GGA-PBEsol predicts that SrBaZr2O6 (P4/mmm) (+4.5% shear strain between [001] and [100]) has an energy relative to the unstrained structure of 7.094 meV per atom and a τ of 3.507 GPa.